crystal; space group; case; functional; WF [eV]; experimental value
GaP; R-3m, rhombohedral; (0001) face, 19.1 Å film; PBEsol+D3; 4.44; GaP (F-43m): work function 4.8 eV